Relaxed structures from a DFT study of Ge on Al's site at the Sb core of the 30° Shockley partial in AlSb (F-43m)

They can include metastable forms and reference structures, such as a clean host or a free molecule. Learned potentials proposed many of the starting structures, and made any amorphous part.

The defect in the dipole's cell (Al287GeSb288, charge -1), relaxed in r2SCAN:
576
Lattice="23.3494 -21.4254 1.0394 22.1577 21.4254 -0.9375 0 0 17.4789" pbc="T T T"
Sb 13.618 10.242 -0.403
Al 16.16 11.124 -0.267
Al 31.304 11.142 -0.334
Sb 18.736 6.676 -0.216
Sb 26.32 6.667 -0.185
Al 21.266 7.558 -0.181
Al 28.834 7.554 -0.244
Sb 21.237 10.233 -0.195
Sb 28.8 10.226 -0.247
Al 23.763 11.121 -0.189
Sb 16.186 13.807 -0.238
Al 18.725 14.692 -0.161
Al 26.286 14.688 -0.181
Al 26.395 3.994 -0.125
Sb 23.765 13.798 -0.148
Sb 18.788 17.369 -0.068
Sb 26.311 17.367 -0.092
Al 16.557 0.441 0.041
Al 21.324 18.276 -0.04
Sb 14.088 -0.498 0.133
Al 29.275 -3.124 0.248
Al 14.147 -3.18 0.29
Sb 31.918 -7.568 0.42
Sb 34.469 -3.914 0.412
Al 11.694 -6.858 0.487
Al 34.45 -6.619 0.521
Sb 11.706 -4.224 0.503
Sb 9.145 -7.629 0.642
Al 6.667 -3.163 0.793
Al 37.03 -3.068 0.905
Sb 6.694 -0.445 0.98
Al 4.231 0.496 1.074
Sb 44.87 -0.467 1.161
Al 42.38 0.447 1.226
Sb 4.595 3.147 1.326
Sb 37.197 -0.407 1.359
Al 7.168 3.983 1.395
Sb 7.248 6.667 1.514
Al 37.583 4.079 1.611
Sb 37.624 6.741 1.649
Al 9.8 7.532 1.705
Sb 12.449 3.073 1.824
Sb 35.076 3.257 1.804
Al 32.592 7.616 1.798
Sb 32.577 10.273 1.825
Al 12.349 11.162 1.758
Sb 14.918 6.672 1.865
Sb 30.1 6.674 1.933
Sb 17.435 10.239 1.931
Al 27.54 11.111 1.948
Al 14.987 3.992 1.952
Al 30.164 3.999 1.999
Sb 22.538 6.669 2.011
Al 17.455 7.561 1.956
Al 25.058 7.554 2.001
Sb 25.022 10.227 1.991
Al 19.969 11.123 1.988
Sb 19.981 13.8 2.027
Sb 27.529 13.781 1.987
Al 22.51 14.691 2.046
Sb 32.745 -0.457 2.115
Sb 20.094 3.111 2.059
Sb 27.659 3.102 2.065
Al 22.612 3.996 2.073
Sb 22.553 17.367 2.138
Al 25.076 18.271 2.116
Sb 10.436 -0.712 2.185
Sb 17.796 -0.464 2.241
Sb 25.309 -0.465 2.215
Al 20.283 0.442 2.216
Al 27.819 0.43 2.177
Al 12.845 0.46 2.285
Sb 20.398 -18.299 2.392
Al 22.919 -17.392 2.359
Sb 22.994 -14.716 2.439
Al 22.997 -6.693 2.442
Sb 22.937 -4.02 2.368
Al 17.902 -3.136 2.381
Al 25.458 -3.136 2.375
Al 17.978 -13.807 2.499
Al 25.522 -13.825 2.453
Sb 17.983 -11.138 2.525
Sb 25.551 -11.148 2.481
Al 20.5 -10.252 2.477
Al 28.088 -10.275 2.539
Sb 20.478 -7.579 2.457
Sb 28.08 -7.594 2.501
Al 15.444 -6.724 2.526
Sb 15.409 -4.053 2.468
Sb 30.569 -4.018 2.476
Al 33.095 -3.081 2.528
Al 12.956 -10.327 2.645
Al 30.611 -6.696 2.58
Al 35.059 0.717 2.613
Sb 33.171 -11.193 2.691
Sb 12.958 -7.679 2.657
Sb 35.72 -7.564 2.738
Al 10.42 -3.361 2.678
Al 7.885 -6.766 2.849
Sb 7.887 -4.101 2.932
Al 38.269 -6.707 2.976
Sb 38.326 -4.027 3.066
Ge 8.127 0.379 3.135
Al 40.887 -3.148 3.167
Sb 3.024 -0.47 3.225
Al 0.547 0.459 3.291
Sb 41.145 -0.478 3.396
Al 38.65 0.398 3.5
Sb 8.5 3.047 3.572
Sb 38.803 3.099 3.747
Sb 11.071 6.583 3.918
Al 36.373 7.613 3.857
Al 11.124 3.866 3.979
Al 33.873 4.18 4.001
Sb 33.835 6.819 3.992
Al 13.612 7.533 4.027
Sb 13.613 10.233 3.968
Al 31.316 11.137 4.032
Al 28.84 7.564 4.124
Sb 28.805 10.234 4.122
Al 16.155 11.126 4.105
Sb 16.176 13.812 4.136
Sb 16.286 3.107 4.172
Sb 31.431 3.105 4.172
Al 18.81 4.002 4.226
Al 26.393 3.994 4.244
Sb 18.74 6.677 4.154
Sb 26.326 6.668 4.184
Al 21.268 7.559 4.189
Sb 21.241 10.234 4.174
Al 23.766 11.123 4.181
Sb 23.771 13.799 4.219
Al 18.717 14.692 4.216
Al 26.293 14.693 4.187
Al 31.526 0.408 4.325
Sb 23.883 3.104 4.27
Sb 18.772 17.37 4.316
Sb 26.334 17.37 4.266
Al 21.309 18.275 4.339
Sb 21.541 -0.456 4.415
Sb 29.026 -0.465 4.407
Al 16.52 0.44 4.394
Al 24.044 0.432 4.392
Sb 24.161 -18.291 4.539
Al 21.667 -3.128 4.544
Sb 14.042 -0.478 4.49
Al 19.146 -17.401 4.595
Al 26.699 -17.381 4.565
Sb 26.783 -14.709 4.643
Al 21.735 -13.825 4.633
Sb 24.264 -7.584 4.639
Al 19.215 -6.692 4.644
Sb 19.159 -4.021 4.577
Sb 26.737 -4.03 4.585
Al 14.13 -3.159 4.634
Al 29.261 -3.128 4.626
Sb 19.216 -14.721 4.669
Al 29.335 -13.858 4.735
Sb 29.37 -11.168 4.737
Sb 21.755 -11.148 4.662
Al 16.725 -10.255 4.722
Al 24.28 -10.259 4.662
Sb 16.705 -7.587 4.711
Al 26.794 -6.705 4.67
Sb 14.219 -11.158 4.824
Sb 31.922 -7.569 4.789
Al 11.685 -6.798 4.835
Sb 34.486 -3.914 4.777
Al 31.907 -10.266 4.851
Al 34.455 -6.621 4.887
Sb 11.676 -4.152 4.856
Sb 9.152 -7.625 5.011
Al 6.696 -3.15 5.145
Al 35.117 0.717 5.229
Al 37.068 -3.104 5.256
Sb 6.869 -0.461 5.38
Al 4.36 0.462 5.355
Sb 44.809 -0.467 5.564
Al 42.316 0.446 5.638
Sb 37.429 -0.477 5.713
Sb 4.629 3.121 5.687
Al 7.218 3.903 5.823
Sb 7.269 6.613 5.867
Al 37.608 4.082 5.952
Sb 37.633 6.743 6.021
Sb 35.119 3.234 6.129
Al 9.806 7.521 6.073
Al 12.348 11.161 6.128
Sb 10.347 -0.643 6.185
Sb 12.457 3.029 6.225
Sb 14.919 6.667 6.236
Al 32.586 7.634 6.204
Sb 32.574 10.291 6.212
Al 14.972 3.985 6.325
Al 30.154 4.008 6.338
Sb 30.096 6.684 6.304
Al 17.453 7.56 6.323
Sb 17.438 10.238 6.298
Al 27.544 11.123 6.317
Sb 20.092 3.113 6.432
Sb 27.651 3.105 6.435
Al 22.611 3.997 6.445
Sb 22.54 6.671 6.381
Al 25.06 7.558 6.369
Sb 25.026 10.231 6.361
Al 19.972 11.123 6.356
Sb 19.989 13.799 6.393
Sb 27.54 13.794 6.355
Al 22.517 14.694 6.412
Sb 32.964 -0.396 6.468
Sb 22.572 17.369 6.499
Al 25.098 18.277 6.474
Sb 17.766 -0.454 6.605
Sb 25.278 -0.467 6.607
Al 12.71 0.366 6.646
Al 20.263 0.442 6.582
Al 27.776 0.432 6.578
Al 22.908 -17.393 6.736
Sb 22.93 -4.02 6.746
Al 17.882 -3.126 6.749
Sb 20.384 -18.3 6.767
Sb 22.99 -14.716 6.811
Al 25.519 -13.82 6.829
Sb 20.474 -7.576 6.835
Al 22.993 -6.692 6.818
Sb 15.383 -4.027 6.833
Sb 30.595 -3.996 6.84
Al 25.45 -3.136 6.75
Al 17.983 -13.802 6.869
Sb 17.983 -11.133 6.902
Sb 25.553 -11.143 6.851
Al 28.091 -10.266 6.905
Al 20.499 -10.248 6.852
Sb 28.09 -7.584 6.868
Al 15.43 -6.698 6.895
Al 30.624 -6.68 6.946
Al 33.126 -3.047 6.885
Al 12.946 -10.287 7.018
Sb 12.936 -7.632 7.021
Al 10.412 -3.146 7.011
Sb 33.173 -11.202 7.056
Sb 35.716 -7.565 7.109
Al 7.891 -6.724 7.212
Sb 7.914 -4.064 7.301
Al 38.262 -6.704 7.358
Sb 38.308 -4.021 7.464
Sb 3.11 -0.464 7.536
Al 40.868 -3.139 7.55
Al 0.619 0.452 7.62
Al 8.405 0.334 7.684
Sb 41.055 -0.462 7.821
Al 38.552 0.472 7.961
Sb 8.544 3.026 8.008
Sb 38.788 3.146 8.131
Al 36.369 7.617 8.226
Al 11.104 3.907 8.336
Al 33.872 4.059 8.343
Sb 11.091 6.611 8.288
Sb 33.859 6.73 8.35
Sb 13.623 10.246 8.337
Al 13.621 7.552 8.395
Al 31.306 11.168 8.402
Sb 16.278 3.109 8.543
Sb 31.397 3.132 8.53
Sb 18.737 6.678 8.524
Al 28.835 7.564 8.496
Sb 21.24 10.235 8.545
Sb 28.804 10.238 8.492
Al 16.164 11.129 8.473
Al 23.765 11.124 8.55
Sb 16.19 13.81 8.502
Al 31.611 0.469 8.611
Sb 23.88 3.104 8.644
Al 18.8 4.003 8.597
Al 26.393 3.998 8.617
Sb 26.321 6.671 8.556
Al 21.266 7.56 8.559
Sb 23.77 13.799 8.589
Al 18.73 14.695 8.58
Al 26.29 14.696 8.553
Sb 26.33 17.369 8.637
Sb 29.104 -0.455 8.741
Sb 18.796 17.371 8.673
Al 21.335 18.277 8.702
Sb 21.5 -0.455 8.797
Al 16.48 0.44 8.767
Al 24.009 0.431 8.776
Sb 24.177 -18.296 8.898
Al 26.716 -17.396 8.92
Sb 19.135 -4.013 8.95
Al 21.648 -3.126 8.917
Sb 14.003 -0.466 8.859
Al 19.148 -17.395 8.973
Sb 19.218 -14.717 9.042
Sb 26.793 -14.719 9.002
Al 21.737 -13.823 9.006
Sb 21.76 -11.147 9.031
Al 24.284 -10.257 9.033
Sb 24.272 -7.581 9.007
Al 19.198 -6.686 9.017
Al 26.801 -6.699 9.035
Sb 26.748 -4.022 8.951
Al 14.105 -3.135 9.012
Al 29.276 -3.123 8.988
Al 29.345 -13.867 9.078
Sb 29.373 -11.175 9.093
Al 16.713 -10.247 9.094
Sb 16.684 -7.575 9.083
Sb 14.2 -11.14 9.199
Al 31.908 -10.27 9.215
Sb 31.919 -7.572 9.157
Al 11.665 -6.728 9.199
Sb 11.634 -4.08 9.193
Sb 34.47 -3.916 9.151
Al 34.45 -6.621 9.259
Sb 9.147 -7.601 9.375
Al 6.683 -3.136 9.518
Al 37.03 -3.07 9.646
Sb 6.787 -0.458 9.701
Al 4.325 0.467 9.745
Sb 44.897 -0.468 9.909
Al 42.401 0.443 9.971
Sb 37.198 -0.41 10.103
Sb 4.634 3.13 10.055
Al 7.218 3.969 10.15
Sb 7.259 6.66 10.237
Al 37.584 4.078 10.352
Sb 37.627 6.74 10.391
Al 9.807 7.533 10.436
Sb 35.077 3.257 10.543
Al 32.593 7.632 10.537
Al 12.352 11.165 10.497
Sb 10.275 -0.574 10.63
Sb 12.446 3.051 10.582
Sb 14.919 6.674 10.605
Sb 32.573 10.293 10.562
Al 14.96 3.991 10.693
Al 30.166 4.006 10.738
Sb 30.102 6.683 10.672
Al 17.453 7.563 10.695
Al 25.055 7.557 10.741
Sb 17.439 10.242 10.671
Sb 25.024 10.23 10.731
Al 19.972 11.127 10.727
Al 27.541 11.123 10.686
Sb 27.536 13.794 10.723
Sb 20.08 3.11 10.803
Sb 27.661 3.106 10.804
Al 22.602 3.994 10.816
Sb 22.534 6.668 10.752
Sb 19.989 13.805 10.767
Al 22.519 14.698 10.784
Al 25.105 18.284 10.847
Sb 32.748 -0.458 10.853
Al 27.819 0.433 10.916
Sb 22.576 17.374 10.877
Sb 25.31 -0.464 10.955
Sb 17.702 -0.448 11
Al 12.661 0.39 11.011
Al 20.215 0.439 10.967
Sb 20.405 -18.302 11.13
Al 22.926 -17.397 11.097
Sb 22.935 -4.018 11.108
Al 17.858 -3.119 11.127
Al 25.457 -3.135 11.115
Sb 23 -14.721 11.177
Al 17.978 -13.804 11.24
Al 25.529 -13.829 11.191
Sb 25.555 -11.152 11.217
Al 20.5 -10.249 11.218
Sb 20.476 -7.577 11.197
Sb 28.083 -7.596 11.233
Al 22.996 -6.691 11.183
Sb 15.354 -4.014 11.212
Sb 30.572 -4.019 11.214
Sb 17.983 -11.134 11.264
Al 28.091 -10.276 11.265
Al 15.412 -6.684 11.271
Al 30.613 -6.697 11.316
Al 33.097 -3.082 11.266
Sb 33.176 -11.191 11.426
Al 12.93 -10.241 11.391
Sb 12.899 -7.569 11.403
Al 10.375 -3.095 11.361
Al 35.06 0.718 11.352
Sb 35.723 -7.561 11.477
Al 7.888 -6.729 11.582
Al 38.272 -6.705 11.716
Sb 7.908 -4.073 11.66
Sb 38.33 -4.025 11.806
Al 40.894 -3.148 11.907
Al 8.209 0.414 11.892
Sb 3.12 -0.457 11.95
Al 0.62 0.449 12.028
Sb 41.157 -0.479 12.138
Al 38.659 0.394 12.239
Sb 8.492 3.072 12.351
Sb 38.808 3.095 12.483
Al 36.368 7.629 12.586
Al 11.07 3.9 12.682
Al 33.875 4.183 12.738
Sb 11.082 6.609 12.658
Sb 33.834 6.823 12.727
Sb 13.62 10.244 12.708
Al 13.614 7.546 12.764
Al 16.159 11.132 12.844
Al 31.316 11.15 12.772
Sb 16.26 3.104 12.914
Sb 31.433 3.106 12.909
Sb 18.731 6.67 12.895
Sb 26.327 6.67 12.923
Al 21.261 7.555 12.93
Al 28.84 7.57 12.862
Sb 21.238 10.232 12.914
Sb 28.806 10.242 12.86
Al 23.764 11.123 12.92
Sb 16.182 13.817 12.876
Al 26.296 14.697 12.924
Sb 23.881 3.103 13.008
Al 18.791 3.993 12.97
Al 26.392 3.995 12.982
Sb 23.774 13.8 12.958
Al 18.723 14.696 12.954
Sb 26.343 17.375 13.011
Sb 21.526 -0.457 13.141
Sb 29.031 -0.466 13.143
Al 24.034 0.431 13.126
Al 31.529 0.409 13.062
Sb 18.783 17.374 13.055
Al 21.322 18.278 13.074
Al 16.394 0.435 13.173
Sb 24.177 -18.296 13.272
Al 19.151 -17.404 13.331
Al 26.718 -17.395 13.282
Sb 19.145 -4.017 13.306
Sb 26.741 -4.033 13.32
Al 21.656 -3.128 13.279
Sb 13.871 -0.466 13.283
Sb 19.222 -14.724 13.405
Sb 26.793 -14.717 13.376
Al 21.741 -13.828 13.369
Al 29.337 -13.84 13.445
Sb 21.76 -11.151 13.397
Al 24.284 -10.262 13.398
Sb 16.694 -7.578 13.438
Sb 24.269 -7.587 13.374
Al 19.207 -6.689 13.379
Al 26.799 -6.708 13.405
Al 14.083 -3.131 13.403
Al 29.264 -3.129 13.364
Sb 29.37 -11.154 13.466
Sb 14.209 -11.137 13.542
Al 16.721 -10.246 13.456
Sb 31.924 -7.565 13.526
Sb 34.488 -3.912 13.515
Al 31.91 -10.261 13.584
Al 11.629 -6.661 13.599
Al 34.457 -6.618 13.625
Sb 11.57 -3.973 13.602
Sb 9.139 -7.61 13.748
Al 6.709 -3.153 13.884
Al 37.07 -3.103 13.994
Al 35.116 0.718 13.966
Sb 6.918 -0.473 14.074
Al 4.421 0.457 14.135
Sb 44.844 -0.464 14.294
Sb 37.428 -0.476 14.448
Al 42.341 0.444 14.373
Sb 4.636 3.131 14.425
Al 7.194 4.012 14.498
Sb 7.252 6.69 14.606
Al 37.61 4.08 14.682
Sb 37.635 6.741 14.743
Al 9.804 7.545 14.802
Sb 35.12 3.235 14.866
Al 32.587 7.633 14.941
Sb 32.573 10.29 14.948
Al 12.351 11.169 14.866
Sb 12.397 3.033 14.956
Sb 14.903 6.653 14.977
Sb 30.096 6.683 15.041
Sb 17.433 10.231 15.038
Al 14.943 3.965 15.065
Al 30.155 4.007 15.074
Sb 22.537 6.667 15.119
Al 17.442 7.549 15.064
Al 25.057 7.553 15.108
Sb 25.021 10.226 15.1
Al 19.968 11.118 15.096
Al 27.54 11.112 15.058
Sb 19.988 13.796 15.133
Sb 27.526 13.782 15.099
Sb 32.965 -0.396 15.207
Sb 20.09 3.109 15.168
Sb 27.653 3.104 15.172
Al 22.61 3.993 15.184
Al 22.517 14.693 15.151
Sb 22.573 17.37 15.241
Al 25.098 18.28 15.213
Sb 17.755 -0.461 15.324
Sb 25.283 -0.47 15.334
Al 20.257 0.438 15.309
Al 27.78 0.431 15.311
Sb 20.391 -18.3 15.504
Al 22.916 -17.396 15.465
Sb 22.996 -14.719 15.548
Sb 22.934 -4.023 15.475
Al 17.879 -3.132 15.485
Al 25.454 -3.14 15.484
Al 12.642 0.404 15.528
Al 17.985 -13.805 15.601
Al 25.525 -13.822 15.559
Sb 17.986 -11.136 15.629
Sb 25.556 -11.145 15.588
Al 20.502 -10.252 15.584
Al 28.093 -10.266 15.642
Sb 20.477 -7.58 15.563
Sb 28.091 -7.584 15.607
Al 15.43 -6.708 15.631
Al 22.996 -6.695 15.551
Sb 15.379 -4.038 15.562
Sb 30.596 -3.996 15.579
Al 33.127 -3.046 15.624
Al 12.941 -10.281 15.737
Sb 12.925 -7.62 15.724
Al 30.625 -6.68 15.685
Sb 33.175 -11.184 15.796
Sb 35.718 -7.558 15.849
Al 10.385 -3.254 15.921
Al 7.88 -6.759 15.96
Al 38.265 -6.7 16.096
Sb 7.876 -4.098 16.058
Sb 38.31 -4.018 16.202
Al 40.869 -3.136 16.286
Sb 3.122 -0.459 16.292
Al 8.022 0.483 16.341
Al 0.624 0.453 16.37
Sb 41.055 -0.458 16.548
Sb 10.376 -0.661 16.634
Al 38.551 0.475 16.693
Sb 8.466 3.115 16.705
Sb 38.788 3.15 16.866
Al 36.373 7.601 16.949
Sb 11.073 6.62 17.028
Al 11.063 3.92 17.062
Al 33.871 4.054 17.081
Sb 33.859 6.725 17.086
Al 13.613 7.547 17.135
Sb 16.282 3.102 17.277
Sb 31.396 3.13 17.268
Al 18.806 4.001 17.334
Al 31.61 0.467 17.35
Sb 23.884 3.101 17.379
Sb 21.521 -0.46 17.513
Sb 29.102 -0.457 17.479
Al 24.024 0.429 17.504
Sb 24.171 -18.294 17.639
Al 26.705 -17.388 17.645
Al 21.66 -3.131 17.648
Al 19.149 -17.395 17.708
Sb 26.788 -14.713 17.744
Al 21.737 -13.824 17.74
Sb 24.271 -7.582 17.744
Al 19.209 -6.698 17.747
Sb 19.151 -4.025 17.673
Sb 26.748 -4.025 17.689
Sb 19.217 -14.717 17.777
Al 29.334 -13.846 17.827
Sb 29.368 -11.16 17.844
Sb 21.76 -11.147 17.768
Al 16.72 -10.264 17.824
Al 24.285 -10.258 17.769
Sb 16.698 -7.594 17.807
Al 26.802 -6.702 17.776
Sb 14.207 -11.161 17.907
Al 31.907 -10.264 17.958
